Task: estimate the SG4 result for Ti5VC3N3 [P3m1].
Answer: electronic DOS in a window of about ±0.4 eV centered on the Fermi energy 0.358 states/eV per atom

Q: What does PET-OMat-S (machine-learned potential) give for Co2Cu2Al [I4/mmm]?
A: The bulk modulus B0 is 159 GPa.

Q: What does HSE06 give for Mg3Ru2Ag [P4/mmm]?
A: The net magnetic moment μ is 0.3 Bohr magnetons per atom.

Q: What does PBEsol give for Ti2TaCN2 [Imm2]?
A: The mean atomic volume is 10 Å3/atom.

Task: estimate the r²SCAN result for Al3PSb2 [I-4m2] (at 3 GPa).
Answer: mean atomic volume 25 Å3/atom

Task: estimate the PBEsol result for wolframite-type GaTaO4 [P2/c] (+1% uniaxial strain along [100]).
Answer: mean atomic volume 11 Å3/atom

Task: estimate the r²SCAN+rVV10 result for Co2SbAsS2 [P21] (+3% uniaxial strain along [001]).
Answer: mean atomic volume 16 Å3/atom

Q: What does PBEsol give for Ca3Ag2Cu [Cmmm]?
A: The mean atomic volume is 23 Å3/atom.